DFT results

Q: What does r2SCAN+rVV10 give for the reaction O-Ge(OMe)3* + Te(SiMe3)2 → O-Ge(OMe)2(Te(SiMe3))* + SiMe3(OMe) (ligand swap with a co-reactant; following O-H* + Ge(OMe)4 → O-Ge(OMe)3* + MeOH; the grafted Ge is bonded to one O of the surface) on α-cristobalite SiO2(101) with 4.9 single silanols per nm² (1.63 nm² cell)?
A: The ΔZPE‡ relative to the adsorbed pre-reaction complex is -0.01 eV, the zero-point vibrational energy (ZPVE) correction to the transition state energy with respect to the isolated reactants is -0.01 eV, the vibrational zero-point contribution to the adsorption energy ΔE_ads in the pre-reaction complex is 0.00 eV and the ΔE_ZPE of reaction, separated products minus separated reactants is 0.01 eV.